DFT results

Q: What does r2SCAN+SOC give for LiPaPdS3 (space group Cmcm)?
A: The valence-band spin splitting is 0.00 meV, the valence-band spin-splitting constant is 0.00 eV Å, the energy separation of the spin-split conduction bands is 0.00 meV and the coefficient α of the linear-in-k spin splitting in the conduction band is 0.00 eV Å.

Task: estimate the r2SCAN shifted to the HSE06 gap+SOC result for BaO6PbSi2 (space group Cmcm).
Answer: index of refraction along a at a wavelength of 589 nm 1.82, n (E ∥ b, λ = 589 nm) 1.78 and c-axis refractive index at 589 nm 1.82

Q: What does r2SCAN+SOC give for CrIr5 (space group Cmmm)?
A: The Cr orbital moment for magnetization along the b axis is 0.077 μB and the m_L(Cr) with spins along the c direction is 0.071 μB.

Task: estimate the DFT (r2SCAN) result for AuBa3Zn3 (space group C2/m).
Answer: ħω_p 2.29 eV, v_F,rms 2.90 ×10⁵ m/s, ρλ 29.3 ×10⁻¹⁶ Ω m², lowest plasma frequency ω_p 1.68 eV, maximum Drude plasma frequency 2.63 eV and best-axis ρλ 22.5 ×10⁻¹⁶ Ω m²

Task: estimate the hybrid DFT (HSE06) result for C20H20I3N4O2Re (space group P-1).
Answer: computed E_g (direct) 2.74 eV, computed E_gap with SO coupling 2.71 eV and computed spin-orbit-corrected direct band-gap energy 2.77 eV

Q: What does DFT (r2SCAN) give for CN2S3Y6 (space group C2/m)?
A: The volume is 18.1 Å3/atom.

Q: What does DFT (r2SCAN) give for La2Ni2Sb (space group P4/mbm)?
A: The bulk resistivity times mean free path along the axis where the product is largest is 31.3 ×10⁻¹⁶ Ω m².

Task: estimate the r2SCAN+rVV10 result for AuCuNa2Te2 (space group P-6m2).
Answer: DOS(E_F) 0.010 per eV per atom

Q: What does DFT (r2SCAN) give for ScNi4Pt (space group F-43m)?
A: The Sc magnetic moment is -0.12 μB, the Ni magnetic moment is 0.53 μB and the Pt magnetic moment is 0.16 μB.

Q: What does DFT (r2SCAN) give for Al3AuY (space group I4mm)?
A: The EFG tensor eigenvalue V_zz for Y is 4.76 ×10²¹ V/m² and the asymmetry parameter η of the Y EFG tensor is 0.00.

Task: estimate the r2SCAN+rVV10 result for ClHLu (space group R-3m).
Answer: asymmetry parameter η of the Cl EFG tensor 0.00, absolute value of eQV_zz/h at the chlorine nucleus 0.357 MHz and Cl NQR frequency ν_NQR (highest line) 0.179 MHz

Q: What does r2SCAN+rVV10 give for Hg3AsSe4Br (space group P63mc)?
A: The band center ε_4p − E_VBM of occupied Se states is -2.42 eV, the 4p orbital population per Br atom (occupied states) is 5.7 and the band center ε_4p − E_VBM of occupied Br states is -1.73 eV.

Q: What does DFT (r2SCAN) give for Ag3Cu2Se4 (space group P-1)?
A: The ⟨q_Bader⟩(Ag) is 0.37 e, the ⟨q_Bader⟩(Cu) is 0.45 e and the ⟨q_Bader⟩(Se) is -0.50 e.

Q: What does DFT (r2SCAN) give for Sb2Sc7Te2 (space group Imm2)?
A: The E_form is -0.92 eV per atom.

Q: What does DFT (r2SCAN) give for IrLaRhSi2 (space group I-4m2)?
A: The partial DOS of La 5d states at E_F per eV and La atom is 0.60, the partial DOS of La 4f states at E_F per eV and La atom is 0.080, the partial DOS of Rh 4d states at E_F per eV and Rh atom is 0.27, the partial DOS of Ir 5d states at E_F per eV and Ir atom is 0.27 and the partial DOS of Si 3p states at E_F per eV and Si atom is 0.20.

Task: estimate the DFT (r2SCAN) result for Ba3Cu4Zn2 (space group C2/m).
Answer: EFG tensor eigenvalue V_zz for Zn 6.38 ×10²¹ V/m², asymmetry parameter η of the Zn EFG tensor 0.31, absolute value of eQV_zz/h at the zinc nucleus 18.8 MHz and Zn NQR frequency ν_NQR (highest line) 5.55 MHz

Task: estimate the hybrid DFT (HSE06) result for C12H8CuN8NiO4 (space group C2/c).
Answer: computed E_g (direct) 3.44 eV

Task: estimate the r2SCAN+rVV10 result for C6H11N2O4P (space group C2221).
Answer: hole effective mass along the a axis 10 m0, b-axis hole effective mass 14 m0 and m_h* (∥ c) 20 m0

Q: What does r2SCAN+U give for O8PbU3 (space group P-1)?
A: The shortest U–O distance is 2.14 Å and the shortest Pb–O distance is 2.52 Å.

Q: What does DFT (r2SCAN) give for Mg2(AsO4)F (space group Cc)?
A: The 4s orbital population per As atom (occupied states) is 0.5, the band center ε_4s − E_VBM of occupied As states is -7.98 eV, the 4p orbital population per As atom (occupied states) is 1.2, the band center ε_4p − E_VBM of occupied As states is -4.37 eV, the 2p orbital population per O atom (occupied states) is 5.2 and the band center ε_2p − E_VBM of occupied O states is -2.05 eV.

Task: estimate the hybrid DFT (HSE06) result for Cl4IK (space group I4/mcm).
Answer: computed energy gap 3.43 eV

Task: estimate the DFT (r2SCAN) result for Cu4NiPt7 (space group P-3m1).
Answer: Ni magnetic moment 1.09 μB

Q: What does DFT (r2SCAN) give for B2Ni2Sc (space group I4/mmm)?
A: The bulk resistivity times mean free path along the axis where the product is largest is 11.8 ×10⁻¹⁶ Ω m² and the spin polarization of the current is -15 %.

Q: What does DFT (r2SCAN) give for Ga2Ir2La (space group P4/nmm)?
A: The 4s orbital population per Ga atom (occupied states) is 1.1, the centre of gravity of the occupied Ga 4s states with respect to the Fermi energy is -7.07 eV, the 4p orbital population per Ga atom (occupied states) is 2.1 and the centre of gravity of the occupied Ga 4p states with respect to the Fermi energy is -3.45 eV.